Computed values

Task: estimate the r2SCAN+rVV10 with HSE06 band edges result for a carbon atom occupying an arsenic lattice site in Ba₂Sr₃As₄ (P2₁/c, monoclinic) (reduced coordinates (0.0, 0.11, 0.61), position 4e).
Answer: emission width at 300 K (hole capture at charge -1) 0.30 eV